Relaxed structures from a DFT study of the ligand transfer O* + Htfac → O-H* + tfac* (tfac = trifluoroacetylacetonate), which hands tfac to a top Ga atom (originally bonded to 3 O) on bare β-Ga2O3(010)

They can include metastable forms and reference structures, such as a clean host or a free molecule. Learned potentials proposed many of the starting structures, and made any amorphous part.

A slab (C5F3Ga48H5O74), relaxed in r2SCAN+rVV10 with the first 40 atoms held:
135
Lattice="11.595 0 0 -2.9132 11.8541 0 0 0 27.5" pbc="T T F"
O 1.456 0.069 6.014
O 7.253 0.069 6.014
O 1.499 3.641 6.036
O 7.296 3.641 6.036
O 4.134 3.983 6
O 9.931 3.983 6
O -1.263 7.878 6
O 4.535 7.878 6
O 1.372 8.219 6.035
O 7.17 8.219 6.035
O 1.416 11.791 6.014
O 7.213 11.791 6.014
Ga 1.415 1.8 6.404
Ga 7.213 1.8 6.404
Ga -0.049 4.481 6.366
Ga 5.748 4.481 6.366
Ga 2.92 7.38 6.366
Ga 8.718 7.38 6.366
Ga 1.456 10.06 6.404
Ga 7.253 10.06 6.404
Ga 4.34 0.983 7.488
Ga 10.137 0.983 7.488
Ga 3.006 4.064 7.471
Ga 8.803 4.064 7.471
Ga -0.135 7.796 7.471
Ga 5.663 7.796 7.471
Ga -1.469 10.877 7.488
Ga 4.329 10.877 7.488
O 0.099 5.854 7.574
O 5.896 5.854 7.574
O 2.772 6.006 7.574
O 8.57 6.006 7.574
O 0.068 2.008 7.723
O 5.866 2.008 7.723
O 2.818 2.07 7.684
O 8.616 2.07 7.684
O 0.053 9.79 7.684
O 5.85 9.79 7.684
O 2.803 9.852 7.722
O 8.6 9.852 7.722
O 9.986 4.068 9.047
O 4.481 7.788 9.049
O 1.494 0.001 9.091
O 4.288 0.009 9.093
O 10.091 0.015 9.1
O 1.561 3.873 9.129
O 7.36 3.872 9.12
O 4.187 4.063 9.058
O -1.314 7.797 9.06
O 1.309 7.984 9.121
O 7.107 7.988 9.125
O 4.375 11.84 9.111
Ga 1.326 1.905 9.243
Ga 7.124 1.893 9.245
Ga 0.009 4.918 9.19
Ga 5.806 4.912 9.189
Ga 2.863 6.94 9.194
Ga 8.661 6.95 9.191
Ga 1.544 9.955 9.236
Ga 7.339 9.962 9.25
Ga 8.799 4.034 10.528
Ga 5.664 7.83 10.538
Ga 4.327 1.004 10.613
Ga 10.118 1.02 10.621
Ga 3.008 4.022 10.55
Ga -0.13 7.839 10.551
Ga 4.345 10.842 10.649
Ga -1.458 10.855 10.607
O 0.148 1.858 10.742
O 5.94 1.867 10.746
O 2.772 2.049 10.682
O 8.562 2.057 10.672
O 0.038 5.934 10.695
O 2.83 5.924 10.702
O 5.845 5.923 10.694
O 8.628 5.94 10.701
O 0.1 9.815 10.677
O 5.902 9.806 10.676
O 2.721 9.996 10.724
O 8.521 10.002 10.748
O 10.071 3.958 12.022
O 4.409 7.892 12.027
O 1.525 3.868 12.107
O 4.278 3.923 12.079
O 7.304 3.873 12.104
O -1.404 7.942 12.082
O 1.329 7.971 12.082
O 7.154 7.995 12.12
O 4.253 0.081 12.246
O 10.016 0.069 12.232
O -1.354 11.784 12.235
Ga 1.323 1.879 12.322
Ga 7.149 1.879 12.312
Ga 0.004 4.957 12.291
Ga 5.793 4.972 12.305
Ga 2.872 6.92 12.299
Ga 8.669 6.911 12.307
Ga 1.563 9.969 12.304
Ga 7.31 9.978 12.334
O 4.415 11.792 12.259
Ga 8.743 4.141 13.335
Ga 4.393 1.467 13.434
Ga 2.927 4.147 13.383
Ga -0.049 7.718 13.388
Ga 5.714 7.748 13.374
Ga -1.517 10.38 13.411
Ga 10.203 1.349 13.512
Ga 4.252 10.524 13.601
O 8.673 2.314 13.704
O 5.806 9.572 13.738
O 2.697 9.745 13.719
O 6.031 1.943 13.824
O 0.195 2.008 13.787
O 2.855 2.316 13.789
O 2.863 5.875 13.78
O 8.675 5.858 13.784
O -0.007 5.985 13.784
O 5.792 6.015 13.783
O 0.026 9.549 13.781
O 8.446 9.965 13.815
O 4.519 11.525 15.319
H 6.109 11.749 15.415
F 4.694 0.127 15.461
O 9.751 0.565 15.582
H 10.866 2.824 15.835
C 6.996 0.676 15.953
C 9.204 1.589 16.256
C 5.517 0.7 16.367
C 7.852 1.634 16.51
F 5.076 1.929 16.614
C 10.18 2.614 16.665
H 9.692 3.522 17.006
H 7.445 2.469 17.059
H 10.803 2.209 17.469
F 2.491 11.834 17.494

A slab (C5F3Ga48H5O74), relaxed in r2SCAN+rVV10 with the first 40 atoms held:
135
Lattice="11.595 0 0 -2.9132 11.8541 0 0 0 27.5" pbc="T T F"
O 1.456 0.069 6.014
O 7.253 0.069 6.014
O 1.499 3.641 6.036
O 7.296 3.641 6.036
O 4.134 3.983 6
O 9.931 3.983 6
O -1.263 7.878 6
O 4.535 7.878 6
O 1.372 8.219 6.035
O 7.17 8.219 6.035
O 1.416 11.791 6.014
O 7.213 11.791 6.014
Ga 1.415 1.8 6.404
Ga 7.213 1.8 6.404
Ga -0.049 4.481 6.366
Ga 5.748 4.481 6.366
Ga 2.92 7.38 6.366
Ga 8.718 7.38 6.366
Ga 1.456 10.06 6.404
Ga 7.253 10.06 6.404
Ga 4.34 0.983 7.488
Ga 10.137 0.983 7.488
Ga 3.006 4.064 7.471
Ga 8.803 4.064 7.471
Ga -0.135 7.796 7.471
Ga 5.663 7.796 7.471
Ga -1.469 10.877 7.488
Ga 4.329 10.877 7.488
O 0.099 5.854 7.574
O 5.896 5.854 7.574
O 2.772 6.006 7.574
O 8.57 6.006 7.574
O 0.068 2.008 7.723
O 5.866 2.008 7.723
O 2.818 2.07 7.684
O 8.616 2.07 7.684
O 0.053 9.79 7.684
O 5.85 9.79 7.684
O 2.803 9.852 7.722
O 8.6 9.852 7.722
O 4.183 4.072 9.044
O 4.478 7.797 9.049
O 4.294 0.013 9.11
O 10.087 0.015 9.1
O 1.552 3.867 9.13
O 7.366 3.882 9.114
O 9.985 4.07 9.06
O -1.322 7.797 9.054
O 1.301 7.987 9.124
O 7.106 7.993 9.125
O -1.414 11.847 9.091
O 4.372 11.839 9.109
Ga 7.132 1.899 9.234
Ga 0.007 4.919 9.196
Ga 5.805 4.912 9.191
Ga 2.861 6.95 9.186
Ga 8.652 6.944 9.191
Ga 1.547 9.963 9.22
Ga 7.335 9.963 9.249
Ga 1.323 1.899 9.256
Ga 3.001 4.017 10.533
Ga -0.144 7.82 10.536
Ga 5.659 7.839 10.54
Ga 4.327 1.019 10.645
Ga 10.11 1.009 10.63
Ga 8.798 4.035 10.55
Ga 4.347 10.847 10.646
Ga -1.459 10.857 10.61
O 5.931 1.895 10.701
O 2.769 2.043 10.673
O 8.561 2.059 10.669
O 0.03 5.926 10.714
O 2.797 5.923 10.677
O 5.855 5.939 10.688
O 8.657 5.949 10.708
O 0.104 9.797 10.674
O 5.896 9.811 10.677
O 2.739 9.962 10.72
O 8.517 10.016 10.75
O 0.154 1.821 10.762
O 4.256 3.991 12.01
O 4.39 7.895 12.041
O 1.512 3.844 12.116
O 7.334 3.912 12.075
O 10.066 3.92 12.075
O -1.381 7.955 12.082
O 1.386 7.984 12.123
O 7.16 8.006 12.111
O 4.284 0.018 12.239
Ga 1.518 9.954 12.202
O -1.32 11.759 12.241
O 4.363 11.832 12.239
O 9.982 0.079 12.262
Ga 7.062 1.941 12.289
Ga 0.003 4.929 12.313
Ga 5.79 4.966 12.299
Ga 2.892 6.849 12.292
Ga 8.677 6.925 12.31
Ga 7.341 9.99 12.348
Ga 1.339 1.856 12.36
Ga 2.962 4.083 13.363
Ga 8.717 4.153 13.385
Ga -0.031 7.703 13.378
Ga 5.722 7.746 13.359
Ga -1.475 10.376 13.431
Ga 10.149 1.458 13.476
Ga 4.381 1.249 13.625
O 5.894 2.148 13.675
O 2.854 2.26 13.728
O 5.816 9.573 13.715
Ga 4.414 10.705 13.665
O 0.188 1.915 13.818
O 8.606 2.328 13.778
O 2.869 5.818 13.778
O 8.687 5.881 13.786
O 0.005 5.982 13.787
O 5.802 6.018 13.773
O 0.097 9.549 13.776
O 2.764 9.86 13.756
O 8.501 9.895 13.804
H 2.243 10.232 14.488
O 4.513 0.127 15.212
O 4.587 11.7 15.24
F 9.639 0.931 16.119
C 7.258 0.672 16.155
C 4.764 0.761 16.308
H 2.961 1.857 16.407
C 6.06 1.042 16.753
C 8.528 1.293 16.785
F 8.47 2.625 16.812
C 3.582 1.248 17.073
H 2.968 0.387 17.352
H 6.148 1.672 17.628
H 3.848 1.812 17.962
F 8.669 0.863 18.05

A slab (C5F3Ga48H5O74), relaxed in r2SCAN+rVV10 with the first 40 atoms held:
135
Lattice="11.595 0 0 -2.9132 11.8541 0 0 0 27.5" pbc="T T F"
O 1.456 0.069 6.014
O 7.253 0.069 6.014
O 1.499 3.641 6.036
O 7.296 3.641 6.036
O 4.134 3.983 6
O 9.931 3.983 6
O -1.263 7.878 6
O 4.535 7.878 6
O 1.372 8.219 6.035
O 7.17 8.219 6.035
O 1.416 11.791 6.014
O 7.213 11.791 6.014
Ga 1.415 1.8 6.404
Ga 7.213 1.8 6.404
Ga -0.049 4.481 6.366
Ga 5.748 4.481 6.366
Ga 2.92 7.38 6.366
Ga 8.718 7.38 6.366
Ga 1.456 10.06 6.404
Ga 7.253 10.06 6.404
Ga 4.34 0.983 7.488
Ga 10.137 0.983 7.488
Ga 3.006 4.064 7.471
Ga 8.803 4.064 7.471
Ga -0.135 7.796 7.471
Ga 5.663 7.796 7.471
Ga -1.469 10.877 7.488
Ga 4.329 10.877 7.488
O 0.099 5.854 7.574
O 5.896 5.854 7.574
O 2.772 6.006 7.574
O 8.57 6.006 7.574
O 0.068 2.008 7.723
O 5.866 2.008 7.723
O 2.818 2.07 7.684
O 8.616 2.07 7.684
O 0.053 9.79 7.684
O 5.85 9.79 7.684
O 2.803 9.852 7.722
O 8.6 9.852 7.722
O 9.986 4.068 9.048
O 4.482 7.787 9.049
O 1.494 0.001 9.09
O 4.288 0.009 9.093
O 10.091 0.015 9.1
O 1.561 3.873 9.13
O 7.36 3.871 9.121
O 4.187 4.063 9.058
O -1.314 7.797 9.06
O 1.309 7.984 9.121
O 7.107 7.988 9.124
O 4.375 11.84 9.111
Ga 1.327 1.905 9.243
Ga 7.124 1.892 9.245
Ga 0.009 4.918 9.19
Ga 5.806 4.912 9.189
Ga 2.862 6.94 9.194
Ga 8.661 6.949 9.191
Ga 1.544 9.955 9.236
Ga 7.339 9.962 9.249
Ga 8.799 4.034 10.529
Ga 5.665 7.83 10.538
Ga 4.327 1.003 10.614
Ga 10.119 1.02 10.621
Ga 3.008 4.022 10.551
Ga -0.131 7.839 10.551
Ga 4.345 10.842 10.649
Ga -1.457 10.854 10.607
O 0.149 1.857 10.742
O 5.941 1.865 10.747
O 2.773 2.05 10.682
O 8.562 2.056 10.673
O 0.038 5.933 10.695
O 2.829 5.924 10.703
O 5.847 5.923 10.694
O 8.629 5.94 10.701
O 0.101 9.814 10.676
O 5.903 9.805 10.675
O 2.722 9.994 10.723
O 8.522 10.001 10.747
O 10.072 3.958 12.023
O 4.411 7.89 12.027
O 1.525 3.867 12.109
O 4.278 3.924 12.079
O 7.306 3.873 12.105
O -1.403 7.942 12.082
O 1.329 7.971 12.081
O 7.156 7.994 12.119
O 4.253 0.079 12.246
O 10.016 0.067 12.232
O -1.353 11.784 12.234
Ga 1.324 1.878 12.322
Ga 7.151 1.878 12.313
Ga 0.004 4.957 12.291
Ga 5.793 4.971 12.305
Ga 2.872 6.92 12.3
Ga 8.67 6.91 12.308
Ga 1.565 9.967 12.303
Ga 7.311 9.977 12.332
O 4.416 11.79 12.261
Ga 8.745 4.141 13.336
Ga 4.395 1.464 13.435
Ga 2.928 4.147 13.384
Ga -0.048 7.718 13.388
Ga 5.716 7.747 13.374
Ga -1.516 10.379 13.411
Ga 10.204 1.345 13.515
Ga 4.254 10.522 13.601
O 8.674 2.313 13.706
O 5.808 9.57 13.739
O 2.699 9.741 13.717
O 6.031 1.94 13.825
O 0.196 2.005 13.788
O 2.857 2.315 13.789
O 2.866 5.875 13.781
O 8.679 5.858 13.785
O -0.004 5.985 13.784
O 5.796 6.014 13.784
O 0.027 9.548 13.782
O 8.447 9.965 13.814
O 4.523 11.52 15.321
H 6.113 11.744 15.415
F 4.701 0.114 15.464
O 9.755 0.561 15.581
H 10.87 2.818 15.84
C 6.999 0.667 15.96
C 9.207 1.583 16.26
C 5.52 0.691 16.371
C 7.856 1.622 16.521
F 5.076 1.921 16.613
C 10.181 2.609 16.668
H 9.69 3.518 17.005
H 7.449 2.454 17.074
H 10.8 2.209 17.477
F 2.491 11.828 17.499
